Calculated properties

Task: estimate the r²SCAN on HSE06 geometries result for the complex formed by interstitial Be and a P dopant on a N site in GaN (charge +1, spin 1/2, about Cs symmetry, nucleus: P with 1 Be at 2.09 Å and 4 Ga at 2.24 to 2.26 Å, part of the defect, 2.09 Å from the atom with the most spin) (remark: this charge is never the stable one; the isotropic part lacks core polarization).
Answer: ³¹P isotropic hyperfine interaction a_iso 69.4 MHz and b(³¹P) (A∥ = a + 2b) 5.59 MHz

Task: estimate the HSE result for the complex formed by a missing P atom and a N dopant on a P site in InP (charge 0, spin 1/2, about C1 symmetry, nucleus: P with 4 In at 2.54 to 2.64 Å, 2.64 Å from the atom with the most spin, mean of 2 alike) (remark: this charge is never the stable one; the isotropic part lacks core polarization).
Answer: ³¹P isotropic hyperfine interaction a_iso 176 MHz and b(³¹P) (A∥ = a + 2b) 20.1 MHz

Q: What does r²SCAN on HSE06 geometries give for the complex formed by a P dopant on a Si site and a B dopant on a Si site in zircon-type HfO4Si (charge +1, spin 1/2, about Cs symmetry, nucleus: P with 4 O at 1.54 Å, part of the defect, 5.03 Å from the atom with the most spin) (remark: the isotropic part lacks core polarization)?
A: The ³¹P isotropic hyperfine interaction a_iso is -0.18 MHz and the b(³¹P) (A∥ = a + 2b) is 0.26 MHz.

Task: estimate the r²SCAN on HSE06 geometries result for a Mn dopant on a Ga site in GaP (charge 0, spin 2, about C3v symmetry, nucleus: P with 3 Ga at 2.34 to 2.35 Å and 1 Mn at 2.40 Å, 2.4 Å from the atom with the most spin, mean of 3 alike) (remark: the isotropic part lacks core polarization).
Answer: ³¹P isotropic hyperfine interaction a_iso -2.30 MHz and b(³¹P) (A∥ = a + 2b) -3.15 MHz